Q: What does MACE-MPA-0 (machine-learned potential) give for La3NbO7 (Cmcm, No. 63) (+1.6% [010] uniaxial strain)?
A: The energy relative to the unstrained cell is 1.537 meV/atom and the uniaxial stress, positive in tension is 2.009 GPa.

Q: What does SG4 give for Cu4In4Se7S (Imm2) (-2.4% uniaxial strain along [010])?
A: The energy relative to the unstrained cell is 2.837 meV/atom and the uniaxial stress, positive in tension is -1.573 GPa.

Task: estimate the PET-MAD-S 1.6 (machine-learned potential) result for NiCo3Ge3Si (R3, No. 146) ((10-10) in-plane biaxial strain of -2.4%).
Answer: energy relative to the unstrained cell 12.46 meV/atom and mean in-plane stress, positive in tension -7.515 GPa

Task: estimate the MACE-MPA-0 (machine-learned potential) result for BaNi3 (R-3m, No. 166) ((0001) in-plane biaxial strain of +1.5%).
Answer: energy relative to the unstrained cell 5.966 meV/atom and mean in-plane stress, positive in tension 3.079 GPa

Q: What does MACE-MPA-0 (machine-learned potential) give for TiOsFeAl (F-43m, No. 216) ((001) in-plane biaxial strain of +2.4%)?
A: The energy relative to the unstrained cell is 19.25 meV/atom and the mean in-plane stress, positive in tension is 8.989 GPa.

Q: What does MACE-MPA-0 (machine-learned potential) give for B20 cobalt monosilicide (P213, No. 198) ((110) in-plane biaxial strain of -1.5%)?
A: The energy relative to the unstrained cell is 7.435 meV/atom and the mean in-plane stress, positive in tension is -7.559 GPa.

Q: What does HSE06 give for Hf4ZrN4 (I4/m, No. 87) ((001) plane strained biaxially by -1.5%, remaining dimensions unchanged)?
A: The energy relative to the unstrained cell is 10.51 meV/atom and the mean in-plane stress, positive in tension is -8.877 GPa.

Q: What does SevenNet-0 (machine-learned potential) give for Ag4Tl4S6TeSe (P1) (+2.4% uniaxial strain along [001])?
A: The energy relative to the unstrained cell is 0.824 meV/atom and the uniaxial stress, positive in tension is 0.376 GPa.